The reaction HfCp(NMe2)3 → Hf(C5H5)(NMe2)2* + NMe2* (HfCp(NMe2)3 = (cyclopentadienyl)tris(dimethylamido)hafnium) at a full inhibitor layer of butanethiol (bound by BuSH → C4H9S* + ½ H2; 6.1 per nm²) on bare Cu(111) (1.48 nm² cell, gas at 10 Pa) was studied in transition-state theory on rev-vdW-DF2//r2SCAN+rVV10 (remark: not checked against measurements; a surface atom is drawn up, over an unknown barrier; from a constrained structure, not a true saddle; includes a rearrangement of the surface; the final products' energy is unknown; the inhibitors move aside, over an unknown barrier; with estimated vibrations), where its common logarithm of the net per-site reaction rate in s⁻¹ at 150 °C, competition from other reactions ignored equals -32.8, its common logarithm of the net per-site reaction rate in s⁻¹ at 250 °C, competition from other reactions ignored equals -27.6 and its common logarithm of the net per-site reaction rate in s⁻¹ at 350 °C, competition from other reactions ignored equals -24.0.
Within r2SCAN, a Ga atom (with a share of the trapped electrons; neighbours O at 1.84, 1.93 and 1.95 Å; nearest metal Zn at 2.40 Å; 3.74 Å from the defect) at an O vacancy holding one H (charge -1; as H on metal; the missing O was bonded to 1 Ga and 3 Zn; nearest metals Ga at 1.7 Å, Zn at 1.8 Å, Zn at 2.1 Å, Ga at 3.7 Å and In at 3.7 Å) in amorphous InGaZnO4 of low density (4.75 g/cm³) (remark: a learned potential made the glass; it may ionize in a larger cell; metals trap two of the electrons, and in HSE06 such forms are almost never as stable as charge +1) is found to have an increase in s-electron count within the atomic sphere relative to the same atom without the defect of 0.11.
(cyclopentadienyl)tris(dimethylamido)hafnium adsorbed on a full inhibitor layer of hexanethiol (bound by HexSH + OH* → C6H13S* + H2O; 4.2 per nm²), less one molecule per cell, on amorphous HfO2 surface with an OH density of 6.7 nm⁻² (supercell area of 1.19 nm²) was studied in rev-vdW-DF2//r2SCAN+rVV10 (remark: not checked against measurements; one patch of a glass that a learned potential made; the reference layer relaxed to a lower form), where its ΔE_ads for the molecularly adsorbed state (negative = stable) equals -0.84 eV.
Within r2SCAN+rVV10, a single W adatom on α-cristobalite SiO2(101) with 4.9 NH2 per nm² (unreacted with the surface) (remark: this method missed its lab check; may include a change of the surface itself; rests on an intact structure that is metastable against reacting with the surface; the surface is metastable, as it has a lower form) is found to have an adsorption energy relative to the isolated gas-phase atom (positive = exothermic) of 0.94 eV.